MgAu2In2 (No. 59); r2SCAN meta-GGA; wavelength (dip in reflectance): 490 nm; reflectance (dip in reflectance): 62 %
Hf4Ru3Zn (No. 47); r2SCAN meta-GGA; states at the Fermi level: 0.22 per eV per atom
C4H7NO4 (No. 15); r²SCAN+rVV10; formation energy: -0.69 eV per atom
Sc2BiTe (No. 57); r²SCAN+rVV10; resistivity times mean free path along worst axis: 33.6 ×10⁻¹⁶ Ω m²
Fr3Mn2O8 (R-3m); r²SCAN+U; magnetisation: 0.043 T; spin polarisation at Fermi level: 100 %
Y3W2N6 (No. 139); r2SCAN meta-GGA; volume: 13.1 Å³ per atom
C14H10O2N2Br2 (No. 2); r²SCAN+rVV10 shifted to the HSE06 gap; refractive index at 589 nm (at 17° from b): 1.56; refractive index at 589 nm (nearly perpendicular to the bc plane): 2.03; refractive index at 589 nm (at 24° from c): 2.79
PrCoSb2 (P4/nmm); r2SCAN meta-GGA; shear modulus: 40.4 GPa; Young's modulus: 102 GPa; Poisson ratio: 0.27; density: 7.64 g/cm³; hydrostatic bulk modulus: 72.5 GPa; universal anisotropy index: 0.07